formula & symmetry & system & method & remark & result & measured \\
\hline
Sr$_3$P$_4$ & Fdd2 & - & hybrid DFT (HSE06) & - & heat of formation -1.1 eV/atom & - \\
Li$_2$GeS$_3$ & Cmc2$_1$ & - & DFT (r2SCAN) & - & heat of formation -1.0 eV/atom & - \\
V3MoO6 & R3 & - & r2SCAN+U, with HSE06's ε∞ & - & static dielectric constant κ 16 & - \\
IOF$_3$ & P2$_1$2$_1$2$_1$ & - & r2SCAN+D4 & with a line 89% as strong at 732 cm⁻¹ & ν (strongest Raman line) 610 cm-1 & - \\
Nd$_2$ZnSi$_3$ & P6/mmm & - & DFT (r2SCAN) & - & bulk modulus 93 GPa & - \\
ZnGa$_2$GeN$_4$(102) surface & I$\bar{4}$2m & - & r2SCAN+rVV10 & - & E$_{surf}$ 2.3 J/m² & - \\
La$_3$Pd$_4$Ge$_4$(107) surface & Immm & - & DFT (r2SCAN) & - & E$_{surf}$ 1.0 J/m² & - \\
Li$_4$ZrO$_4$ & Cmcm & - & r2SCAN, quasi-harmonic to first order & - & mean linear thermal expansion coefficient at room temperature from r2SCAN 15.6 ppm/K; r2SCAN average linear TEC in the range 300–1000 K 19.5 ppm/K; Grüneisen γ (300 K, r²SCAN) 1.16; thermal pressure coefficient αK_T at room temperature calculated with r²SCAN 3.26 MPa/K & - \\
Ti$_3$Si$_2$ & P4/mbm & start: r²SCAN & G₀W₀@r2SCAN & - & excited-electron lifetime at 2 eV from one-shot GW 5.6 fs; λ$_{IMFP}$ of electrons at an energy of 2 eV (G0W0) 1.3 nm; G0W0 hole lifetime at 2 eV 4.6 fs; G0W0 hole inelastic mean free path at 2 eV 1.5 nm; λ$_{IMFP}$ of electrons at an energy of 5 eV (G0W0) 0.4 nm & - \\
Ti3AlO & Cmcm & - & DFT (r2SCAN) & - & second-highest principal plasma energy divided by the highest 0.65; solar absorptance of a flat surface 45 %; light transmittance τ$_v$ of a layer of thickness 10 nm under daylight illumination 23 %; LSPR quality factor −ε′/ε″ (λ = 633 nm) 0.00; R at 633 nm 52 %; 633 nm reflectivity contrast between light polarizations 5 points & - \\
4H-ZnSe & P6$_3$mc & - & DFT (r2SCAN) & - & heat of formation -0.8 eV/atom & ZnSe (stilleite, F-43m): formation enthalpy -39.1 kcal/mol (298 K) \\
SnVO$_4$ & Cmmm & - & Boltzmann equation in r2SCAN & - & off-diagonal share of the lattice thermal conductivity at room temperature from r2SCAN Boltzmann transport 2.52 %; mean relative phonon linewidth at room temperature (BTE, r2SCAN) 2.05 % & - \\
PbNb$_5$Se$_8$ & C2/m & - & DFT (r2SCAN) & - & heat of formation -0.9 eV/atom & - \\
In4Te3 & Pnnm & - & Boltzmann equation in r2SCAN & - & off-diagonal share of the lattice thermal conductivity at room temperature from r2SCAN Boltzmann transport 17.25 %; r2SCAN anisotropy ratio (max/min) of the lattice thermal conductivity κ$_L$ at room temperature 2.37; minimum over directions of the r2SCAN lattice thermal conductivity (LTC) at room temperature 0.37 W/m·K; mode-averaged phonon linewidth normalized by frequency at room temperature with the r2SCAN meta-GGA 3.8 %; isotropic average of the lattice thermal conductivity tensor at room temperature (Boltzmann transport, r2SCAN meta-GGA) 0.60 W/m·K & - \\
CuSi(110) surface & Immm & - & DFT (r2SCAN) & - & work function Φ 4.8 eV & - \\
M'-YTaO$_4$ & P2/c & - & hybrid DFT (HSE06) & - & static dielectric constant κ 16 & - \\